According to r2SCAN+rVV10, a gain peak (mostly the antisymmetric C-H stretch of CH3 bonded to N) in the infrared difference spectrum (after less before, reacting groups only, field normal to the surface, 20 cm-1 line width) of the step La-O-H* + Hf(NMe2)4 → La-O-Hf(NMe2)3* + HNMe2 (earlier: LaCp3 binds at O-H and loses Cp as CpH, then H2O replaces the grafted group's Cp with OH, releasing CpH (twice)) on α-cristobalite SiO2(101) with 4.9 single silanols per nm² (1.6 nm² cell) (remark: not checked against measurements; other bonds also changed, which the equation doesn't show; the product may have lower forms) has an infrared intensity gained (per cell, as that of one line of the same height) of 13 km/mol.
At the r2SCAN+rVV10 level, a gain peak (mostly the antisymmetric deformation of CH3 bonded to O) in the infrared difference spectrum (after less before, reacting groups only, field normal to the surface, 20 cm-1 line width) of the step Si-H* + SiPh(OMe)3 → Si-SiPh(OMe)2* + MeOH on H-passivated Si(100)-2×1 surface made up of H–Si–Si–H dimers (1.2 nm² surface cell) (remark: not checked against measurements; the product may have lower forms) shows an infrared intensity gained (per cell, as that of one line of the same height) of 4.5 km/mol.
According to r2SCAN+rVV10, a gain peak (mostly the rock of CH3 bonded to N) in the infrared difference spectrum (after less before, reacting groups only, field normal to the surface, 20 cm-1 line width) of the step SiMe3(NMe2) → SiMe3* + NMe2* on bare Ge(100), with buckled dimers (p(2×2)) (1.3 nm² cell) (remark: not checked against measurements; the product may have lower forms) has an infrared intensity gained (per cell, as that of one line of the same height) of 2.0 km/mol.
At the r2SCAN+rVV10 level, a gain peak (mostly the rock of CH3 bonded to N; the highest in wavenumber of 3 such) in the infrared difference spectrum (after less before, reacting groups only, field normal to the surface, 20 cm-1 line width) of the step Ti(NMe2)4 → Ti(NMe2)3* + NMe2* on Ru(0001) with 0.25 ML of O in hcp hollows, (2×2) (1.0 nm² surface cell) (remark: not checked against measurements; the product may have lower forms) shows an infrared intensity gained (per cell, as that of one line of the same height) of 5.3 km/mol.
At the r2SCAN+rVV10 level, a gain peak (mostly the antisymmetric deformation of CH3 bonded to N; the higher in wavenumber of 2 such) in the infrared difference spectrum (after less before, reacting groups only, field normal to the surface, 20 cm-1 line width) of the step SiMe3(NMe2) → SiMe3* + NMe2* on bare monoclinic ZrO2(-111) (1.3 nm² cell) (remark: not checked against measurements; the product may have lower forms) shows an infrared intensity gained (per cell, as that of one line of the same height) of 4.2 km/mol.
According to r2SCAN+rVV10, a gain peak (mostly the rock of CH3 bonded to C) in the infrared difference spectrum (after less before, reacting groups only, field normal to the surface, 20 cm-1 line width) of the step SiH3(NiPr2) → SiH3* + NiPr2* on clean Mo(110) surface (1.1 nm² surface cell) (remark: not checked against measurements; the product may have lower forms) has an infrared intensity gained (per cell, as that of one line of the same height) of 6.8 km/mol.
At the r2SCAN+rVV10 level, a gain peak (mostly the O-H stretch of hydrogen-bonded OH bonded to Si; the higher in wavenumber of 2 such) in the infrared difference spectrum (after less before, reacting groups only, field normal to the surface, 20 cm-1 line width) of the step O-H* + MoO2Cl2 → O-MoO2Cl* + HCl on Si0.5Ge0.5(100), with OH on each dimer's Si and H on its Ge, on alternate sides of the row (1.2 nm² cell) (remark: not checked against measurements; one random arrangement of the alloy; the product may have lower forms) shows an infrared intensity gained (per cell, as that of one line of the same height) of 23 km/mol.
At the r2SCAN+rVV10 level, a gain peak (mostly the O-H stretch of OH bonded to Ga) in the infrared difference spectrum (after less before, reacting groups only, field normal to the surface, 20 cm-1 line width) of the step O-Si(SiCl3)Cl2* + H2O → O-Si(SiCl3)Cl(OH)* + HCl (earlier: Si2Cl6 binds at O-H and loses Cl as HCl; SiCl3 = trichlorosilyl) on amorphous InGaZnO4 with 6.9 OH per nm² (1.2 nm² cell) (remark: not checked against measurements; one small patch, and a learned potential made the glass; the product may have lower forms) shows an infrared intensity gained (per cell, as that of one line of the same height) of 4.1 km/mol.
At the r2SCAN+rVV10 level, a gain peak (mostly the antisymmetric deformation of CH3 bonded to C) in the infrared difference spectrum (after less before, reacting groups only, field normal to the surface, 20 cm-1 line width) of the step ZnEt2 → ZnEt* + Et* on clean Ir(111) surface (1.0 nm² surface cell) (remark: not checked against measurements; noisy force constants; the product may have lower forms) shows an infrared intensity gained (per cell, as that of one line of the same height) of 1.5 km/mol.
According to r2SCAN+rVV10, a gain peak (mostly the symmetric C-H stretch of CH3 bonded to N) in the infrared difference spectrum (after less before, reacting groups only, field normal to the surface, 20 cm-1 line width) of the step SiMe3(NMe2) → SiMe3* + NMe2* on bare Cu(100) (1.0 nm² cell) (remark: not checked against measurements; the product may have lower forms) has an infrared intensity gained (per cell, as that of one line of the same height) of 1.2 km/mol.